| crystal | space group | functional | static dielectric constant κ |
|---|---|---|---|
| Y4Al2O9 | P21/c | r2SCAN | 13.2 |
| TaY6O12 | R-3, no. 148 | r²SCAN and PBEsol | 21.2 |